First-principles data

r2SCAN+rVV10 shifted to the HSE06 gap run on C35H24Cu2N2O14 in P-1 finished: energy at which direct absorption first reaches 1 per micrometre = 4.61 eV, calculated absorption threshold measured from the band-gap energy = 0.63 eV, energy at which direct absorption first reaches 10 per micrometre = 5.30 eV, direct contribution to the absorption coefficient at 589 nm = 0.00 per μm, ideal solar cell efficiency for a 0.5 μm thick absorber with direct absorption only = 0.0 %
r2SCAN shifted to the HSE06 gap run on tetragonal promethium trifluoride in I4/mmm (remark: 4f levels left out) finished: energy at which direct absorption first reaches 1 per micrometre = 8.07 eV, calculated absorption threshold measured from the band-gap energy = 0.84 eV, energy at which direct absorption first reaches 10 per micrometre = 9.10 eV, direct contribution to the absorption coefficient at 589 nm = 0.00 per μm, ideal solar cell efficiency for a 0.5 μm thick absorber with direct absorption only = 0.0 %
r2SCAN shifted to the HSE06 gap run on monoclinic Rb3Pu(PO4)2 in C2/m finished: energy at which direct absorption first reaches 1 per micrometre = 4.16 eV, calculated absorption threshold measured from the band-gap energy = 0.30 eV, energy at which direct absorption first reaches 10 per micrometre = 6.40 eV, direct contribution to the absorption coefficient at 589 nm = 0.00 per μm, ideal solar cell efficiency for a 0.5 μm thick absorber with direct absorption only = 0.0 %
r2SCAN+rVV10 shifted to the HSE06 gap run on Sr4SnS5 in I4 finished: energy at which direct absorption first reaches 1 per micrometre = 2.86 eV, calculated absorption threshold measured from the band-gap energy = 0.29 eV, energy at which direct absorption first reaches 10 per micrometre = 2.86 eV, direct contribution to the absorption coefficient at 589 nm = 0.00 per μm, ideal solar cell efficiency for a 0.5 μm thick absorber with direct absorption only = 5.5 %